When B on C's site next to B on C's site in 4H-SiC (P63mc) (4H polytype, charge +1, spin 1/2, on the quasi-cubic site of C and the quasi-cubic site of C, about C1 symmetry) is calculated with r2SCAN on HSE06 geometries (remark: probably depends on the cell's size), the net spin on all the B atoms is 0.20 electrons, the net spin on all the C atoms is 0.70 electrons and the net spin on all the Si atoms is 0.10 electrons. We ran DD-PBE0 on HSE06 geometries on a complex of Co at an interstitial site and a substitutional B atom (Co_i–B_Si) in diamond cubic silicon (q = 0, S = 1, approx. C3v) and found that its net spin on all the B atoms is 0.08 electrons, its net spin on all the Co atoms is 1.58 electrons and its net spin on all the Si atoms is 0.34 electrons. We ran DD-PBE0 on HSE06 geometries on a B interstitial (B_i) in c-boron nitride (charge state +2, total spin 1/2, approximate point group C3v) (remark: this charge is never the stable one) and found that its net spin on all the B atoms is 0.74 electrons and its net spin on all the N atoms is 0.26 electrons. When B on Si's site next to Ge on Si's site in alpha-quartz SiO2 (P3221) (charge +1, spin 1, about C1 symmetry) is calculated with DD-PBE0 on HSE06 geometries (remark: HSE06, which gave the structure, may spread the hole too far), the net spin on all the B atoms is -0.04 electrons, the net spin on all the Ge atoms is 0.00 electrons, the net spin on all the O atoms is 2.06 electrons and the net spin on all the Si atoms is -0.01 electrons. When B on Si's site in Si2N2O (Cmc21) (charge +1, spin 1, about C1 symmetry) is calculated with DD-PBE0 on HSE06 geometries, the net spin on all the B atoms is -0.02 electrons, the net spin on all the N atoms is 1.88 electrons, the net spin on all the O atoms is 0.15 electrons and the net spin on all the Si atoms is -0.01 electrons. We ran HSE06 on a complex of the vacancy and a substitutional B atom (V_C–B_C) in diamond (carbon) (q = 0, S = 1/2, approximate Cs symmetry) (remark: may be spin-contaminated) and found that its net spin on all the B atoms is -0.01 electrons and its net spin on all the C atoms is 1.01 electrons. We ran DD-PBE0 on HSE06 geometries on a complex of a substitutional P impurity at the Si site and a substitutional B impurity at the Si site (P_Si–B_Si) in beta-silicon nitride (No. 176) (-1 charge state, S = 1/2, symmetry close to C1) (remark: this charge is never the stable one) and found that its net spin on all the B atoms is 0.06 electrons, its net spin on all the N atoms is 0.36 electrons, its net spin on all the P atoms is 0.36 electrons and its net spin on all the Si atoms is 0.22 electrons.